| formula | case | method | remark | result |
|---|---|---|---|---|
| O-site C with added H close to the a-Al₂O₃/a-InGa₃Zn₂O₈ interface | at a depth of 5.9 Å in amorphous InGa₃Zn₂O₈ from interface 1 | TASK | one site in one model; one charge is only metastable; the passivant doesn't stay bonded at the defect; includes a wider rearrangement of the stack; an unsure charge correction; the same calculation in HSE06 missed its lab check | defect level (+5/+4) above EV of a-InGa₃Zn₂O₈ 4.09 eV |
| interstitial O near the interface of amorphous HfO2 on amorphous InGa3Zn2O8 | 0.1 Å into the amorphous HfO2 from interface 2, bonded to 1 In + 2 O at charge +2, bonded to 2 Ga + 1 In + 1 Zn at charge -2 | HSE06 | one site in one model; the defect moves or rebonds away from this site; its depth differs with its charge; this method missed its lab check | defect level (+1/0) above EV of a-InGa₃Zn₂O₈ 1.10 eV; thermodynamic transition level (+1/0), energy below the conduction band minimum of amorphous InGa₃Zn₂O₈ 1.76 eV; defect level (+1/0) above EV of a-HfO₂ 0.97 eV; thermodynamic transition level (+1/0), energy below the conduction band minimum of amorphous HfO₂ 4.59 eV |